First-principles data

| Crystal | Symmetry | System | Theory | Remark | Result |
|---|---|---|---|---|---|
| diamond cubic Si | Fd-3m | Zn on Si's site next to interstitial Cu, charge +1, spin 1, about C3v symmetry, nucleus: Si with 4 Si at 2.35 Å, 3.83 Å from the atom with the most spin, mean of 3 alike | HSE06 | the ground state is unsure; probably depends on the cell's size | Voronoi atomic spin population ρ 0.032 electrons; s-projected spin magnetization within the atom's PAW sphere 0.001 electrons; p-projected spin magnetization within the atom's PAW sphere 0.015 electrons; d contribution to the site's PAW-sphere spin magnetisation 0.001 electrons |
| a free-standing (0001) film of 3 cation layers cut from wurtzite (P63mc) ZnO | - | 2×2 cell, with 2 × (F⁻ added on the positive face and H⁺ added on the negative face) per 36 Å² cell | r²SCAN+rVV10 | not checked against measurements; rough | energy of an S = 1 state with respect to the S = 0 state 3.1 eV |
| conversion of adsorbed CH<sub>3</sub>C(O)NCH<sub>2</sub> and adsorbed oxygen into adsorbed CH<sub>3</sub>C(O)NCH and adsorbed OH on Ir(111) | - | - | RPBE//rev-vdW-DF2 | - | barrier height from the separately adsorbed reactants 1.37 eV |
| the aqueous reaction H2O + [SiH2(OH)(BH3)]⁻ → SiH2(OH)2 + [BH4]⁻ | - | undissociated molecules at 1 mol/L in pure water, no explicit solvent | DLPNO-CCSD(T)/CBS//B3LYP-D4 plus ωB97M-V/SMD solvation | checked against only a few measurements | ΔG of reaction (25 °C) -99.8 kJ/mol |
| reaction Al(N(CH3)2)(EtCp)* → Al(N(CH3)2)* + (EtCp)* on Al/Co-terminated CoAl(110) | - | - | RPBE//rev-vdW-DF2 | this method puts whole depositions too far uphill | reaction energy at infinite separation of the adsorbed species -0.52 eV |
| 4H-SiC | - | strontium on the carbon site, 2a site, 4-fold coordinated by Si, average neighbour distance 1.89 Å, at the chemical potentials giving the lowest formation energy, μ_Sr = -0.88 eV and μ_C = -0.41 eV referenced to the elements | r²SCAN with HSE06 band edges | an unsure finite-size correction; not converged with the cell's size; not checked against measurements | defect formation energy at the valence band maximum (q = +5) 5.82 eV |
| the reaction CH3N(CH2)CH3* + O* → CH3N(CH2)CH2* + OH* on Mo(110) | - | - | r²SCAN+rVV10//rev-vdW-DF2 | not checked against measurements | reaction energy at infinite separation of the adsorbed species 0.57 eV |
| amorphous In-Ga oxide (In:Ga = 1:2) | - | O atom (bonded to 1 In and 3 Ga; 2.81 Å from the defect) at an O vacancy holding one H (charge +1; as H on metal; the missing O was bonded to 1 In and 3 Ga; nearest metals Ga at 2.1 Å, Ga at 2.1 Å, In at 2.2 Å, Ga at 2.4 Å and Ga at 3.2 Å) | HSE06 on r²SCAN geometries | such values missed their lab check; a learned potential made the glass | ¹⁷O QCC (C_Q) 4.50 MHz |